## Au2Zn2Sn (I4/mmm)
r²SCAN results
imaginary dielectric function ε2 (interband only) at 3 eV: 9.9
imaginary dielectric function ε2 (interband only) at 5 eV: 4.9

## Ca3ZrTa3N8 (calcium zirconium tantalum nitride) (R-3m, rhombohedral)
r²SCAN results
imaginary dielectric function ε2 (interband only) at 3 eV: 9.9
imaginary dielectric function ε2 (interband only) at 5 eV: 3.4

## YCu2Ge (yttrium copper germanide) (Cmcm, orthorhombic)
r²SCAN results
imaginary dielectric function ε2 (interband only) at 0.5 eV: 36
imaginary dielectric function ε2 (interband only) at 0.75 eV: 25
imaginary dielectric function ε2 (interband only) at 1 eV: 15
imaginary dielectric function ε2 (interband only) at 1.25 eV: 13
imaginary dielectric function ε2 (interband only) at 1.5 eV: 14
imaginary dielectric function ε2 (interband only) at 2 eV: 20

## La4AgGa12 intermetallic (Im-3m, cubic)
r²SCAN results
imaginary dielectric function ε2 (interband only) at 3 eV: 12
imaginary dielectric function ε2 (interband only) at 5 eV: 7.4

## Sc3AuZn2 intermetallic (P-3m1, trigonal)
r²SCAN results
imaginary dielectric function ε2 (interband only) at 0.5 eV: 59
imaginary dielectric function ε2 (interband only) at 0.75 eV: 23
imaginary dielectric function ε2 (interband only) at 1 eV: 12
imaginary dielectric function ε2 (interband only) at 1.25 eV: 12
imaginary dielectric function ε2 (interband only) at 1.5 eV: 15
imaginary dielectric function ε2 (interband only) at 2 eV: 13

## VMnFeGe (vanadium manganese iron germanide) (F-43m, cubic)
r²SCAN results
imaginary dielectric function ε2 (interband only) at 3 eV: 27
imaginary dielectric function ε2 (interband only) at 5 eV: 11

## Zn3Pt2RhZr2Y (Amm2, orthorhombic)
r²SCAN results
imaginary dielectric function ε2 (interband only) at 0.5 eV: 89
imaginary dielectric function ε2 (interband only) at 0.75 eV: 49
imaginary dielectric function ε2 (interband only) at 1 eV: 37
imaginary dielectric function ε2 (interband only) at 1.25 eV: 21
imaginary dielectric function ε2 (interband only) at 1.5 eV: 17
imaginary dielectric function ε2 (interband only) at 2 eV: 18

## Ta3Al3B (tantalum aluminum boride) (Fd-3m, cubic)
r²SCAN results
imaginary dielectric function ε2 (interband only) at 0.5 eV: 65
imaginary dielectric function ε2 (interband only) at 0.75 eV: 53
imaginary dielectric function ε2 (interband only) at 1 eV: 44
imaginary dielectric function ε2 (interband only) at 1.25 eV: 36
imaginary dielectric function ε2 (interband only) at 1.5 eV: 28
imaginary dielectric function ε2 (interband only) at 2 eV: 24

## K8PaO6 (R-3)
r2SCAN+rVV10 results
imaginary dielectric function ε2 (interband only) at 3 eV: 0.90
imaginary dielectric function ε2 (interband only) at 5 eV: 2.0

## TiNbMo6 intermetallic (Amm2, orthorhombic)
r²SCAN results
imaginary dielectric function ε2 (interband only) at 0.5 eV: 89
imaginary dielectric function ε2 (interband only) at 0.75 eV: 49
imaginary dielectric function ε2 (interband only) at 1 eV: 42
imaginary dielectric function ε2 (interband only) at 1.25 eV: 39
imaginary dielectric function ε2 (interband only) at 1.5 eV: 33
imaginary dielectric function ε2 (interband only) at 2 eV: 27

## Rh6LaSiSb3 (P-6m2, hexagonal)
r²SCAN results
imaginary dielectric function ε2 (interband only) at 0.5 eV: 31
imaginary dielectric function ε2 (interband only) at 0.75 eV: 26
imaginary dielectric function ε2 (interband only) at 1 eV: 20
imaginary dielectric function ε2 (interband only) at 1.25 eV: 20
imaginary dielectric function ε2 (interband only) at 1.5 eV: 24
imaginary dielectric function ε2 (interband only) at 2 eV: 22

## TbNb6Sn6 intermetallic (P6/mmm, hexagonal)
r²SCAN results
imaginary dielectric function ε2 (interband only) at 0.5 eV: 62
imaginary dielectric function ε2 (interband only) at 0.75 eV: 53
imaginary dielectric function ε2 (interband only) at 1 eV: 37
imaginary dielectric function ε2 (interband only) at 1.25 eV: 34
imaginary dielectric function ε2 (interband only) at 1.5 eV: 29
imaginary dielectric function ε2 (interband only) at 2 eV: 19

## Sc3P2S (P-3m1, trigonal)
r²SCAN results
imaginary dielectric function ε2 (interband only) at 3 eV: 9.7
imaginary dielectric function ε2 (interband only) at 5 eV: 8.4

## Sc5Mg2Pd2Au intermetallic (P4/mbm, tetragonal)
r²SCAN results
imaginary dielectric function ε2 (interband only) at 3 eV: 7.2
imaginary dielectric function ε2 (interband only) at 5 eV: 10

## Sr2Ag5In5 intermetallic (Pmmm, orthorhombic)
r²SCAN results
imaginary dielectric function ε2 (interband only) at 3 eV: 8.5
imaginary dielectric function ε2 (interband only) at 5 eV: 3.8

## SmRu2B2 (samarium ruthenium boride) (Fddd, orthorhombic)
r²SCAN results
imaginary dielectric function ε2 (interband only) at 3 eV: 15
imaginary dielectric function ε2 (interband only) at 5 eV: 9.7

## TbIr2Si2 (I4/mmm)
r²SCAN results
imaginary dielectric function ε2 (interband only) at 0.5 eV: 22
imaginary dielectric function ε2 (interband only) at 0.75 eV: 24
imaginary dielectric function ε2 (interband only) at 1 eV: 24
imaginary dielectric function ε2 (interband only) at 1.25 eV: 27
imaginary dielectric function ε2 (interband only) at 1.5 eV: 17
imaginary dielectric function ε2 (interband only) at 2 eV: 15

## ZrGa3Al2 intermetallic (Cmmm, orthorhombic)
r²SCAN results
imaginary dielectric function ε2 (interband only) at 0.5 eV: 104
imaginary dielectric function ε2 (interband only) at 0.75 eV: 61
imaginary dielectric function ε2 (interband only) at 1 eV: 50
imaginary dielectric function ε2 (interband only) at 1.25 eV: 54
imaginary dielectric function ε2 (interband only) at 1.5 eV: 39
imaginary dielectric function ε2 (interband only) at 2 eV: 27

## TiPd4 intermetallic (I4/m, tetragonal)
r²SCAN results
imaginary dielectric function ε2 (interband only) at 0.5 eV: 66
imaginary dielectric function ε2 (interband only) at 0.75 eV: 52
imaginary dielectric function ε2 (interband only) at 1 eV: 44
imaginary dielectric function ε2 (interband only) at 1.25 eV: 37
imaginary dielectric function ε2 (interband only) at 1.5 eV: 39
imaginary dielectric function ε2 (interband only) at 2 eV: 38

## PdPtTe3 (palladium platinum telluride) (R-3, rhombohedral)
r2SCAN+rVV10 results
imaginary dielectric function ε2 (interband only) at 0.5 eV: 92
imaginary dielectric function ε2 (interband only) at 0.75 eV: 51
imaginary dielectric function ε2 (interband only) at 1 eV: 31
imaginary dielectric function ε2 (interband only) at 1.25 eV: 24
imaginary dielectric function ε2 (interband only) at 1.5 eV: 18
imaginary dielectric function ε2 (interband only) at 2 eV: 17

## CuTi8N4 (copper titanium nitride) (C2/m, monoclinic)
r²SCAN results
imaginary dielectric function ε2 (interband only) at 3 eV: 13
imaginary dielectric function ε2 (interband only) at 5 eV: 9.2

## La3Au2Al4 intermetallic (C2/m, monoclinic)
r²SCAN results
imaginary dielectric function ε2 (interband only) at 3 eV: 9.0
imaginary dielectric function ε2 (interband only) at 5 eV: 8.0

## Zr2Ni3Si4 (Cmce)
r²SCAN results
imaginary dielectric function ε2 (interband only) at 0.5 eV: 47
imaginary dielectric function ε2 (interband only) at 0.75 eV: 37
imaginary dielectric function ε2 (interband only) at 1 eV: 30
imaginary dielectric function ε2 (interband only) at 1.25 eV: 32
imaginary dielectric function ε2 (interband only) at 1.5 eV: 26
imaginary dielectric function ε2 (interband only) at 2 eV: 18

## RhIr2InB (rhodium iridium indium boride) (P4/mmm, tetragonal)
r²SCAN results
imaginary dielectric function ε2 (interband only) at 3 eV: 14
imaginary dielectric function ε2 (interband only) at 5 eV: 9.3

## La2AlSn (Amm2)
r²SCAN results
imaginary dielectric function ε2 (interband only) at 3 eV: 12
imaginary dielectric function ε2 (interband only) at 5 eV: 8.8

## Hf2Ni5Cu2 intermetallic (C2/m, monoclinic)
r²SCAN results
imaginary dielectric function ε2 (interband only) at 0.5 eV: 75
imaginary dielectric function ε2 (interband only) at 0.75 eV: 51
imaginary dielectric function ε2 (interband only) at 1 eV: 43
imaginary dielectric function ε2 (interband only) at 1.25 eV: 42
imaginary dielectric function ε2 (interband only) at 1.5 eV: 36
imaginary dielectric function ε2 (interband only) at 2 eV: 22

## Sr2YMg9 intermetallic (R-3m, rhombohedral)
r²SCAN results
imaginary dielectric function ε2 (interband only) at 3 eV: 8.0
imaginary dielectric function ε2 (interband only) at 5 eV: 1.8

## Ba2Au3In intermetallic (Fmmm, orthorhombic)
r²SCAN results
imaginary dielectric function ε2 (interband only) at 3 eV: 3.6
imaginary dielectric function ε2 (interband only) at 5 eV: 6.1

## PtAl4Ge (platinum aluminum germanide) (P4/mmm, tetragonal)
r²SCAN results
imaginary dielectric function ε2 (interband only) at 3 eV: 31
imaginary dielectric function ε2 (interband only) at 5 eV: 9.4

## Mg3Cu2Ga4 intermetallic (C2/m, monoclinic)
r²SCAN results
imaginary dielectric function ε2 (interband only) at 3 eV: 15
imaginary dielectric function ε2 (interband only) at 5 eV: 4.0

## Hf3Ti2Ge3 (hafnium titanium germanide) (P63/mcm, hexagonal)
r²SCAN results
imaginary dielectric function ε2 (interband only) at 3 eV: 13
imaginary dielectric function ε2 (interband only) at 5 eV: 10

## SrLa4Pd4 intermetallic (I4/m, tetragonal)
r²SCAN results
imaginary dielectric function ε2 (interband only) at 3 eV: 8.8
imaginary dielectric function ε2 (interband only) at 5 eV: 4.5